[vdW-DF2] NH adsorbed on bare Rh(111), coverage 1.01 per nm², intact: length of the shortest adsorbate-to-surface N-Rh bond = 2.01 Å